Computed values

Calculations on a lead-for-zinc substitution in chalcopyrite ZnSiAs2 (1 in 10) with DFT-r2SCAN yield a substitution energy of 2.33 eV.
Calculations on a silver-for-osmium substitution in hexagonal Os2B3 (osmium boride) in P63/mmc (1 in 16) with PET-MAD-S 1.6 (machine-learned potential) yield a substitution energy of 4.25 eV.
Calculations on a gadolinium-for-uranium substitution in cubic Cs2UBr6 (cesium uranium bromide) in Fm-3m (1 in 4) with DFT-r2SCAN (remark: doubtful: it includes the strain energy of another functional's geometry) yield a substitution energy of -1.58 eV.
Calculations on Sb substituting for Mg in MgPb3S4 in C2/m (1 in 6) with rev-vdW-DF2 (remark: doubtful: it includes the strain energy of another functional's geometry) yield a substitution energy of 2.83 eV.
Calculations on Sb substituting for Sn (site 3 of 6) in Sn6GeSi5 in Pm (1 in 12) with DFT (LDA) yield a substitution energy of 0.40 eV.
With MS-B86bl, we obtain for an iron-for-chromium substitution in tetragonal intermetallic V3Cr in P4/mmm (1 in 8) (remark: doubtful: it includes the strain energy of another functional's geometry) a substitution energy of -0.81 eV.
Calculations on Bi substituting for Si (site 4 of 6) in Si8CGe7 in Pmm2 (1 in 16) with PET-OMAD-S (machine-learned potential) yield a substitution energy of 1.51 eV.
Calculations on a cadmium-for-zinc substitution in kesterite-type Cu2ZnGeTe4 (1 in 4) with DFT-PBEsol yield a substitution energy of 0.19 eV.
Calculations on Rh substituting for Ir in CuNiIrS4 in Imma (1 in 4) with DFT-PBEsol yield a substitution energy of -0.27 eV.
Calculations on a molybdenum-for-hafnium substitution in rhombohedral Sc4Hf3TaN8 (scandium hafnium tantalum nitride) in R-3m (1 in 6) with DFT-r2SCAN (remark: doubtful) yield a substitution energy of 2.93 eV.
With DFT-r2SCAN, we obtain for Zn substituting for Cd in CdHg3Se4 in I-42m (1 in 4) a substitution energy of -0.08 eV.
Calculations on a hafnium-for-titanium substitution in tetragonal intermetallic TiPtNiZn in I-4m2 (1 in 8) with DFT-HSE06 yield a substitution energy of -0.01 eV.